a shorted capacitor of wurtzite Al0.86B0.14N (0001) between Ti-ended TiN(111) electrodes, 8 cation planes thick, ordered alloy with zigzag chains of the rarer cation, rock-salt TiN strained to fit the film, single domain, planes counted from the interface that the polarization points away from by r2SCAN+rVV10 (remark: not checked against measurements; an interface reacted) -> out-of-plane polar cation-anion offset in cation plane 7 0.56 Å, out-of-plane polar cation-anion offset in cation plane 8 0.52 Å
PbZr$_{0.5}$Ti$_{0.5}$O$_{3}$(001) thin-film capacitor (polar tetragonal P4mm phase) with VN(001) electrodes at zero bias (short circuit), 17 cation planes thick, ending in (Zr,Ti)O2, ordered alloy, rock-salt VN strained to fit the film, abrupt single-domain model, planes counted from the interface that the polarization points away from by r2SCAN+rVV10 (remark: not checked against measurements) -> out-of-plane polar cation-anion offset in cation plane 7 0.33 Å, out-of-plane polar cation-anion offset in cation plane 8 0.45 Å, out-of-plane polar cation-anion offset in cation plane 9 0.33 Å, out-of-plane polar cation-anion offset in cation plane 10 0.45 Å, out-of-plane polar cation-anion offset in cation plane 11 0.33 Å, out-of-plane polar cation-anion offset in cation plane 12 0.45 Å
a shorted capacitor of tetragonal (P4mm) KNbO3 (001) between Rh-ended RhAl(001) electrodes, 16 cation planes thick, ending in NbO2 below and KO above, CsCl-type RhAl strained to fit the film, abrupt single-domain model, polarized toward the top interface, reached by spontaneous reversal from the opposite polarity, planes counted from the interface that the polarization points away from by r2SCAN+rVV10 (remark: not checked against measurements; the electrode is strained by up to 5.6%) -> out-of-plane polar cation-anion offset in cation plane 7 0.15 Å, out-of-plane polar cation-anion offset in cation plane 8 0.09 Å, out-of-plane polar cation-anion offset in cation plane 9 0.15 Å, out-of-plane polar cation-anion offset in cation plane 10 0.09 Å, out-of-plane polar cation-anion offset in cation plane 11 0.15 Å, out-of-plane polar cation-anion offset in cation plane 12 0.09 Å
wurtzite Al$_{0.67}$Sc$_{0.33}$N(0001) film sandwiched between Ti-terminated TiN(111) electrodes under short-circuit conditions, 8 cation planes thick, ordered alloy with zigzag chains of the rarer cation, rock-salt TiN strained to fit the film, abrupt single-domain model, polarized from bottom to top, with one N moved from the film's outermost layer into the electrode at the top interface, one per 55 Å², neutral cell, planes counted from the interface that the polarization points away from by r2SCAN+rVV10 (remark: not checked against measurements; the electrode is strained by up to 5.6%) -> out-of-plane polar cation-anion offset in cation plane 7 0.51 Å, out-of-plane polar cation-anion offset in cation plane 8 0.62 Å
short-circuited Au(001)/PbZr$_{0.5}$Ti$_{0.5}$O$_{3}$(001)/Au(001) capacitor with a tetragonal P4mm film, 16 cation planes thick, ending in (Zr,Ti)O2 below and PbO above, ordered alloy, fcc Au strained to fit the film, abrupt single-domain model, polarized away from the top interface, planes counted from the interface that the polarization points away from by r2SCAN+rVV10 (remark: not checked against measurements) -> out-of-plane polar cation-anion offset in cation plane 7 0.38 Å, out-of-plane polar cation-anion offset in cation plane 8 0.29 Å, out-of-plane polar cation-anion offset in cation plane 9 0.38 Å, out-of-plane polar cation-anion offset in cation plane 10 0.29 Å, out-of-plane polar cation-anion offset in cation plane 11 0.38 Å, out-of-plane polar cation-anion offset in cation plane 12 0.29 Å
short-circuited Cr(001)/PbZr$_{0.5}$Ti$_{0.5}$O$_{3}$(001)/Cr(001) capacitor with a tetragonal P4mm film, 16 cation planes thick, ending in (Zr,Ti)O2 below and PbO above, ordered alloy, bcc Cr strained to fit the film, abrupt single-domain model, polarized away from the top interface, planes counted from the interface that the polarization points away from by r2SCAN+rVV10 (remark: not checked against measurements) -> out-of-plane polar cation-anion offset in cation plane 7 0.48 Å, out-of-plane polar cation-anion offset in cation plane 8 0.35 Å, out-of-plane polar cation-anion offset in cation plane 9 0.48 Å, out-of-plane polar cation-anion offset in cation plane 10 0.35 Å, out-of-plane polar cation-anion offset in cation plane 11 0.47 Å, out-of-plane polar cation-anion offset in cation plane 12 0.35 Å
a shorted capacitor of wurtzite ZnO (0001) between WSi2(110) electrodes, 8 cation planes thick, tetragonal WSi2 strained to fit the film, abrupt single-domain model, planes counted from the interface that the polarization points away from by r2SCAN+rVV10 (remark: not checked against measurements; the electrode is strained by up to 5.8%) -> out-of-plane polar cation-anion offset in cation plane 7 0.65 Å, out-of-plane polar cation-anion offset in cation plane 8 0.72 Å
wurtzite Al$_{0.67}$Sc$_{0.33}$N(0001) thin-film capacitor with its top and bottom W(110) electrodes shorted together, 8 cation planes thick, ordered alloy with zigzag chains of the rarer cation, bcc W strained to fit the film, abrupt single-domain model, polarized from bottom to top, with one N moved from the film's outermost layer into the electrode at the bottom interface, one per 83 Å², neutral cell, planes counted from the interface that the polarization points away from by r2SCAN+rVV10 (remark: not checked against measurements) -> out-of-plane polar cation-anion offset in cation plane 7 0.51 Å, out-of-plane polar cation-anion offset in cation plane 8 0.55 Å